crystal & space group & functional & isotropic shear modulus [GPa] & isotropic Young's modulus [GPa] & isotropic Poisson's ratio & elastic constant C11 [GPa] & elastic constant C12 [GPa] & elastic constant C13 [GPa] \\
\hline
IrEuGe$_{3}$ & I4mm & DFT-PBEsol & 46.6 & 122 & 0.307 & 178 & 53.3 & 77.8 \\